Crystal; Space group; Case; Functional; Remark; Defect formation energy [eV]
In5GaP6; P-4m2; neutral indium vacancy (VIn) (site 3 of 3), 24-atom supercell, referenced to the pure elements; PBEsol; -; 4.26
ordered In0.75Ga0.25P0.25Sb0.75; Amm2; neutral phosphorus vacancy (VP), 32-atom supercell, referenced to the pure elements; WC; doubtful: it includes the strain energy of another functional's geometry; 2.21